{"compound": "β-Si3N4", "space_group": "#176", "system": "substitutional As on the Si site (AsSi), charge 0, spin 1/2, about Cs symmetry, nucleus: As with 4 N at 1.84 to 1.93 Å, part of the defect and with the most spin", "method": "r²SCAN on HSE06 geometries", "remark": "this charge is never the stable one", "C_Q(⁷⁵As) [MHz]": -48.2, "Voronoi atomic spin population ρ [electrons]": 0.300}